Computed values

gas-phase ligand exchange MoH2Cp2 + AlCl3 → MoHCp2Cl + AlHCl2 by transition-state theory with Eckart tunneling on ωB97M-V//ωB97X-D3(BJ) (remark: not checked against measurements; the pair may be trapped as a complex) → log10 of the reaction probability per collision (100 °C, high-pressure limit) -11.2, log10 of the reaction probability per collision (200 °C, high-pressure limit) -9.0, log10 of the reaction probability per collision (300 °C, high-pressure limit) -8.2, log10 of the reaction probability per collision (400 °C, high-pressure limit) -7.8